Simulation summary

We ran HSE06 ΔSCF on r²SCAN+rVV10 geometries on a surface Si atom (bonded to Cl and 2 Si, and to S of the adsorbate; 1.9 Å below the adsorbate-free surface's top heavy atom; one of 2 alike) beside adsorbed atomic S on Si(100)-(2×1), with one Cl on each dimer atom (coverage 0.85 per nm²) (remark: its lab check passed, but had no case like this; a bond of the surface opens) and found that its Si 2p3/2 BE (vs. E_vac of the adsorbate-free surface, one-point calibration to experiment) is 106.37 eV and its Si 2p3/2 binding energy shift relative to the substrate peak is 1.30 eV.